DFT results

compound; symmetry; case; theory; remark; result
NbMo2CrN4 (niobium molybdenum chromium nitride); P-6m2, no. 187; In substituting for Cr, 1/4 substitution; GGA-PBE; -; DOS within ~0.4 eV of E_F 0.363 states/eV per atom
LiPd2Sn intermetallic; Fm-3m, no. 225; Au substituting for Li, 1/8 substitution; AM05; -; DOS within ~0.4 eV of E_F 0.416 states/eV per atom
TiHf3C3N; R3m, no. 160; -; LDA; -; DOS within ~0.4 eV of E_F 0.155 states/eV per atom
cubic niobium carbide; -; -; r²SCAN; doubtful; DOS within ~0.4 eV of E_F 0.347 states/eV per atom
Nb6O3Si2C; C2, no. 5; -; GGA-PBEsol; -; "DOS within ~0.4 eV of E_F 0.459 states/eV per atom; largest normal-mode wavenumber at the simulation cell's Brillouin-zone center 584.0 1/cm"
HfNi2Si2; I4/mmm; Ga substituting for Si, 1 in 10; GGA-PBEsol; -; DOS within ~0.4 eV of E_F 0.558 states/eV per atom
SnMoSe4; P-6m2; -; LDA; -; DOS within ~0.4 eV of E_F 0.329 states/eV per atom
TaMo3S6Se2; Pm; -; SCAN; doubtful: the average over energy may be far from the value at the Fermi level itself, and can even change the other way; DOS within ~0.4 eV of E_F 0.242 states/eV per atom
Zr5HfCN5; P3m1, no. 156; O substituting for N (site 1 of 5), 1/15 substitution; GGA-PBEsol; -; DOS within ~0.4 eV of E_F 0.295 states/eV per atom
InGaSe2; P4/mmm; neutral Ga-on-In antisite, 32-atom cell; GGA-PBEsol; -; DOS within ~0.4 eV of E_F 0.392 states/eV per atom
Al8C3Si3; P-1, no. 2; -; PBEsol+D3; -; DOS within ~0.4 eV of E_F 0.262 states/eV per atom
Ru4IrCu3Al6; Amm2; -; LDA; -; DOS within ~0.4 eV of E_F 0.502 states/eV per atom
TiTaO4 (titanium tantalum oxide); P21/c, no. 14; -; GGA-PBEsol; -; "DOS within ~0.4 eV of E_F 0.482 states/eV per atom; spin polarization near E_F 53.20 %; largest atomic spin magnetic moment 0.607 μB"
Mn3IrN (manganese iridium nitride); R-3m, no. 166; -; PBE+rVV10L; not the ground state; "DOS within ~0.4 eV of E_F 1.103 states/eV per atom; spin polarization near E_F 21.86 %; largest atomic spin magnetic moment 2.822 μB"
BaSrTa2O6; P4/mmm; N substituting for O (site 1 of 3), 1 in 24; r²SCAN; -; DOS within ~0.4 eV of E_F 0.227 states/eV per atom
InLiO; P4/mmm; neutral O vacancy, under -1.5% of biaxial strain in the (001) plane (on the ordered crystal's own axes), 24-atom cell; SCAN; -; DOS within ~0.4 eV of E_F 0.157 states/eV per atom